DFT results

monoclinic NaSn₂ (C2/m) was studied in DFT (r2SCAN), where its single-crystal elastic constant C46 equals 0.0 GPa.

Within r²SCAN+rVV10, C12H12Dy2N2O16 (P-1) is found to have a single-crystal elastic constant C44 of 29.2 GPa, a single-crystal elastic constant C55 of 22.0 GPa, a single-crystal elastic constant C66 of 33.7 GPa, a single-crystal elastic constant C14 of 4.3 GPa, a single-crystal elastic constant C15 of -19.8 GPa and a single-crystal elastic constant C16 of -4.9 GPa.

Within r²SCAN+rVV10, C4H7CdIN2OS2 (P21/c) is found to have a single-crystal elastic constant C44 of 7.6 GPa, a single-crystal elastic constant C55 of 5.7 GPa, a single-crystal elastic constant C66 of 7.2 GPa, a single-crystal elastic constant C15 of 0.3 GPa, a single-crystal elastic constant C25 of -1.7 GPa and a single-crystal elastic constant C35 of -1.4 GPa.

Within DFT (r2SCAN), orthorhombic Y₂Co₂Cu (Immm) is found to have a single-crystal elastic constant C11 of 162 GPa, a single-crystal elastic constant C12 of 75.5 GPa, a single-crystal elastic constant C13 of 48.6 GPa, a single-crystal elastic constant C22 of 168 GPa, a single-crystal elastic constant C23 of 56.4 GPa and a single-crystal elastic constant C33 of 142 GPa.

tetragonal CaYAuIn (P4mm) was studied in DFT (r2SCAN), where its single-crystal elastic constant C11 equals 88.3 GPa, its single-crystal elastic constant C12 equals 36.4 GPa, its single-crystal elastic constant C13 equals 44.6 GPa, its single-crystal elastic constant C33 equals 75.5 GPa, its single-crystal elastic constant C44 equals 37.0 GPa and its single-crystal elastic constant C66 equals 36.2 GPa.

Within r²SCAN+rVV10, monoclinic BaAg₂SiSe₂S₂ (C2) is found to have a single-crystal elastic constant C11 of 59.9 GPa, a single-crystal elastic constant C12 of 38.1 GPa, a single-crystal elastic constant C13 of 24.3 GPa, a single-crystal elastic constant C22 of 103 GPa, a single-crystal elastic constant C23 of 46.1 GPa and a single-crystal elastic constant C33 of 62.5 GPa.

Within r²SCAN+rVV10, monoclinic NiPtS₄ (C2/m) is found to have a single-crystal elastic constant C11 of 45.4 GPa, a single-crystal elastic constant C12 of 55.2 GPa, a single-crystal elastic constant C13 of 37.7 GPa, a single-crystal elastic constant C22 of 204 GPa, a single-crystal elastic constant C23 of 45.9 GPa and a single-crystal elastic constant C33 of 160 GPa.

Within DFT (r2SCAN), CeRu2Al10 (Cmcm) is found to have a single-crystal elastic constant C44 of 79.4 GPa, a single-crystal elastic constant C55 of 82.9 GPa and a single-crystal elastic constant C66 of 66.9 GPa.

Ag4TeO5 (I4/m) was studied in DFT (r2SCAN), where its single-crystal elastic constant C16 equals 1.8 GPa.

CuSiF6 (P-1) was studied in DFT (r2SCAN), where its single-crystal elastic constant C45 equals -2.6 GPa, its single-crystal elastic constant C46 equals 10.7 GPa and its single-crystal elastic constant C56 equals 15.0 GPa.

orthorhombic Rb₂AgTaS₄ (Fddd) was studied in r²SCAN+rVV10, where its single-crystal elastic constant C44 equals 5.0 GPa, its single-crystal elastic constant C55 equals 6.9 GPa and its single-crystal elastic constant C66 equals 11.4 GPa.

Within DFT (r2SCAN), monoclinic SrMg₃TiN₄ (Cm) is found to have a single-crystal elastic constant C44 of 60.2 GPa, a single-crystal elastic constant C55 of 84.0 GPa, a single-crystal elastic constant C66 of 75.6 GPa, a single-crystal elastic constant C15 of 3.4 GPa, a single-crystal elastic constant C25 of -0.6 GPa and a single-crystal elastic constant C35 of 5.0 GPa.